{"formula": "Bi2NiSnO6", "sg": "P21/c", "xc": "r2SCAN+U", "shear modulus [GPa]": 64.1, "Young's modulus [GPa]": 170, "Poisson coefficient": 0.32, "volumetric mass density [g/cc]": 9.05, "bulk modulus B [GPa]": 159, "universal anisotropy": 0.18}